r²SCAN gives Fe2Pt2Ni5 (C2/m) an enthalpy of formation of -0.1 eV/atom.

BLYP gives ScAl2Te4 (Imma) (remark: doubtful: it includes the strain energy of another functional's geometry) an enthalpy of formation of -0.7 eV/atom.

r2SCAN+SOC gives AuCu5 (Cmmm) an enthalpy of formation of 0.0 eV/atom.

r2SCAN+D3(BJ)-ATM gives Sc2PdAg (P4/mmm) an enthalpy of formation of -0.6 eV/atom.

PET-MAD-S 1.6 (machine-learned potential) gives YZrGe (P4/nmm) an enthalpy of formation of -0.8 eV/atom.

TPSS predicts that SnGe2Se2Te (Cmc21) (remark: doubtful: it includes the strain energy of another functional's geometry) has an enthalpy of formation of -0.2 eV/atom.

r²SCAN gives Sr3Bi2 (R-3) an enthalpy of formation of -1.1 eV/atom.

HSE06 gives Sc2Hf3ZrZn6 (I4mm) an enthalpy of formation of -0.3 eV/atom.

optPBE-vdW gives a sheet of CrPO5 (P4/n) (1-layer-thick film) an enthalpy of formation of -2.0 eV/atom.

PET-OMat-S (machine-learned potential) predicts that Rh2CoNi5Ag4 (P1) has an enthalpy of formation of 0.2 eV/atom.

r²SCAN gives Mn3BeSe4 (P-43m) (remark: not the ground state) an enthalpy of formation of -0.9 eV/atom.

MACE-MPA-0 (machine-learned potential) predicts that Ag6Cu3AlIn2 (C2/m) has an enthalpy of formation of 0.0 eV/atom.